First-principles data

crystal, system, method, remark, result
bare rutile TiO2(110), "ordered monolayer of the amine C12H27N (R-NH2 → RNH2*, R = dodecyl), 3.49 molecules per nm², 2 per cell", rev-vdW-DF2, this kind of calculation missed its lab check; sensitive to the slab's thickness; such changes were mostly too negative, coating-induced work function change Δφ from the vacuum level shift under flat-band conditions -2.14 eV
adsorbate-free Rh(111) surface, "ordered monolayer of the alcohol C8H18O (R-OH → RO* + ½ H2, R = octyl), surface density 4.02 molecules per nm², 1 in each cell", optB88-vdW on rev-vdW-DF2 geometries, this kind of calculation missed its lab check; such changes were mostly too negative; noisy by about 0.05 eV, WF shift vs. uncoated substrate -1.99 eV